r²SCAN-D4//ωB97X-D3(BJ) predicts that gaseous Sn(OEt)⁻ (triplet, anion of: ethoxotin) (remark: the singlet is spin-contaminated, so the true gap is probably about twice this) has a S–T gap E_singlet − E_triplet (without ZPVE) of 0.19 eV. ωB97M-V//ωB97X-D3(BJ) gives gaseous MoF4 (name: molybdenum tetrafluoride) (remark: the singlet is spin-contaminated, so the true gap is probably about twice this) a S–T gap E_singlet − E_triplet (without ZPVE) of 0.36 eV. B2GP-PLYP-D3(BJ)//ωB97X-D3(BJ) gives gaseous PdOCl⁺ (triplet, cation of: chlorooxopalladium) (remark: the singlet is spin-contaminated, so the true gap may differ much) a S–T gap E_singlet − E_triplet (without ZPVE) of 0.28 eV. r²SCAN-D4//ωB97X-D3(BJ) predicts that gaseous CoBr(CO)3 (name: bromotricarbonylcobalt) (remark: a ground state's spin is unsure) has a S–T gap E_singlet − E_triplet (without ZPVE) of 0.21 eV.